| Crystal | Symmetry | Functional | States at the Fermi level [per eV per atom] |
|---|---|---|---|
| Ca3Cu2In4 | C2/m | DFT-r2SCAN | 0.40 |
| Ca3Ni2Si2 | Pbcm | DFT-r2SCAN | 0.36 |
| Co1 Si3 Y1 | Cmmm | DFT-r2SCAN | 0.51 |
| NiIr4ZnGa2 | P4/mmm | DFT-r2SCAN | 0.38 |
| Al2 Fe1 Zr1 | P21/m | DFT-r2SCAN | 0.33 |
| Ag1 Nb1 S2 | P63/mmc | DFT-r2SCAN | 0.086 |
| B2 Mg1 Rh5 Y2 | P4/mbm | DFT-r2SCAN | 0.38 |
| As1 Au1 C2 Hf4 | P-6m2 | DFT-r2SCAN | 0.41 |
| Au4 Zn3 | I4/mmm | DFT-r2SCAN | 0.28 |
| NiTi2S4 | Cm | DFT-r2SCAN | 0.075 |
| Ca1 Ga1 Pt1 Sn1 | C2/m | DFT-r2SCAN | 0.29 |
| Ba1 Be1 N3 Pu1 | P21/m | DFT-r2SCAN | 0.15 |
| orthorhombic UB2C | - | DFT-r2SCAN | 0.43 |
| Ca1 In5 Rh2 | Immm | DFT-r2SCAN | 0.40 |
| Ir2 Pt1 V1 | P4/mmm | DFT-r2SCAN | 0.68 |
| Mn1 Nb4 Ta3 | P4/mmm | DFT-r2SCAN | 1.17 |